Simulation summary

electron-impact ion-pair formation from gas-phase SbOF2 giving SbOF⁺ and F⁻ by CCSD(T)//ωB97X-D3(BJ) (remark: not checked against measurements) -> thermodynamic energy threshold E_thr at 0 K 10.04 eV
dissociative electron capture by gaseous RhCl2Br to give RhCl2 + Br⁻ by B2GP-PLYP-D3(BJ)//ωB97X-D3(BJ) (remark: not checked against measurements; a ground state's spin is unsure) -> thermodynamic energy threshold E_thr at 0 K -1.35 eV
EI fragmentation SrBr + e⁻ → Br⁺ + Sr + 2e⁻ in the gas phase by r2SCAN-D4//ωB97X-D3(BJ) (remark: not checked against measurements) -> thermodynamic energy threshold E_thr at 0 K 15.84 eV
gas-phase dissociative ionization e⁻ + MoCpMe(CO)3 → MoCp(CO)3 + CH3⁺ + 2 e⁻ by B2GP-PLYP-D3(BJ)//ωB97X-D3(BJ) (remark: not checked against measurements) -> thermodynamic energy threshold E_thr at 0 K 11.74 eV
dissociative electron capture by gaseous GaCl3(OH2) to give GaCl2(OH2) + Cl⁻ by PBE0-D3(BJ)//ωB97X-D3(BJ) (remark: not checked against measurements) -> thermodynamic energy threshold E_thr at 0 K 0.73 eV
gas-phase dissociative electron attachment e⁻ + InPhCl2 → InPhCl⁻ + Cl by ωB97M-V//ωB97X-D3(BJ) (remark: not checked against measurements) -> thermodynamic energy threshold E_thr at 0 K 1.56 eV
the gas-phase dissociative electron attachment e⁻ + SnF2Cl → SnFCl + F⁻ by PBE0-D3(BJ)//ωB97X-D3(BJ) (remark: not checked against measurements) -> thermodynamic energy threshold E_thr at 0 K -0.50 eV
the gas-phase dissociative electron attachment e⁻ + IrCp(NMe3) → IrCp⁻ + NMe3 by r2SCAN-D4//ωB97X-D3(BJ) (remark: not checked against measurements) -> thermodynamic energy threshold E_thr at 0 K 0.60 eV